shorted MFM stack of RuAl(110)/o-Hf₀.₅Zr₀.₅O₂(001) (Pca21)/RuAl(110), 8 cation planes thick, ordered alloy, CsCl-type RuAl strained to fit the film, abrupt single-domain model, polarization counted from cubic fluorite, with 1/2 O removed and 1/2 N added for each outermost cation at its top interface / spin-polarized r²SCAN+rVV10 on geometries relaxed without spin (remark: not checked against measurements) / energy of the up-polarized state relative to the down-polarized state 0.00 J/m^2